Simulation summary

1. cubic perovskite LaCuO3: r2SCAN+U shear modulus μ 111 GPa, Young's modulus E 278 GPa
2. KBe2(BO3)F2 (R32): r2SCAN+rVV10 shear modulus μ 42 GPa, Young's modulus E 101 GPa
3. CdIn2Se2S2 (F-43m, #216): r2SCAN+rVV10 shear modulus μ 21 GPa, Young's modulus E 57 GPa
4. CuIn2Se4 (Fd-3m, #227): r2SCAN+rVV10 shear modulus μ 23 GPa, Young's modulus E 62 GPa
5. HfTiN2 (R-3m, #166): r²SCAN shear modulus μ 179 GPa, Young's modulus E 441 GPa
6. Y6N5 (C2/m, #12): r²SCAN shear modulus μ 102 GPa, Young's modulus E 247 GPa
7. DyICl2 (Cmcm, #63): r2SCAN+rVV10 shear modulus μ 16 GPa, Young's modulus E 40 GPa
8. Ni2AlP (P2_1/c, #14): r²SCAN shear modulus μ 76 GPa, Young's modulus E 198 GPa
9. SrCdS2 (Pnma): r²SCAN shear modulus μ 27 GPa, Young's modulus E 68 GPa
10. BaSr2UN4 (Fmm2, #42): r²SCAN shear modulus μ 37 GPa, Young's modulus E 96 GPa
11. Ti4SiN2 (Cmcm, #63): PBEsol shear modulus μ 117 GPa, Young's modulus E 295 GPa
12. pyrite-type SiN2: r²SCAN shear modulus μ 369 GPa, Young's modulus E 820 GPa
13. CaGd4ON4 (I4/m): r²SCAN shear modulus μ 104 GPa, Young's modulus E 251 GPa
14. BaSeO4 (Pnma): r2SCAN+rVV10 shear modulus μ 20 GPa, Young's modulus E 53 GPa
15. B1 ZrC: r2SCAN+rVV10 shear modulus μ 174 GPa, Young's modulus E 418 GPa [expt.: shear modulus = 166 GPa (isotropic average), Young's modulus = 407 GPa (single crystal)]
16. ScZr2Bi (I-4, #82): r²SCAN shear modulus μ 40 GPa, Young's modulus E 102 GPa